DFT results

| formula | system | method | remark | result |
|---|---|---|---|---|
| Si diffusion along the Σ5 (210)[001] symmetric tilt grain boundary in fcc Ir | - | DFT-PBEsol | the same calculation in r2SCAN missed its lab check | excess energy of Si on a substitutional site over the most favorable Si configuration there 0.00 eV; ΔE(Si_Ir–V_Ir) vs. the lowest-energy Si configuration there 1.37 eV; relative energy of the Si interstitial or interstitialcy, referenced to the most stable Si state there 0.46 eV |
| baddeleyite-type hafnium oxide | nitrogen–copper complex (N_O–Cuᵢ), charge +1, spin 1/2, on the O site with 3 Hf at a mean 2.08 Å, about C1 symmetry, nucleus: Hf with 6 O at 2.03 to 2.31 Å and 1 N at 2.09 Å, 3.19 Å from the atom with the most spin | hybrid DFT (HSE06) | - | site spin magnetisation (Voronoi-cell integration) 0.005 electrons; d-projected spin magnetization within the atom's PAW sphere 0.004 electrons |
| α-alumina | calcium–silicon complex (Ca_Al–Si_Al), energetically preferred configuration in each charge state | hybrid DFT (HSE06) | not checked against measurements | lowest principal value of the force dipole tensor at defect charge q = 0 (positive when it dilates the crystal) 9.5 eV; intermediate eigenvalue of the elastic dipole tensor in charge state 0 (positive for lattice expansion) 16.3 eV; largest eigenvalue of the defect force-dipole tensor at charge 0 (positive when the defect expands the lattice) 16.3 eV |
| c-boron arsenide | iridium dopant on a boron site (Ir_B) | hybrid DFT (HSE06) | spin-orbit coupling matters here, and is left out; less sure for a partly filled d or f shell | (0/+) CTL above the VBM 0.68 eV; (0/+) CTL below the CBM 1.14 eV; (-/0) CTL above the VBM 1.49 eV; (-/0) CTL below the CBM 0.33 eV |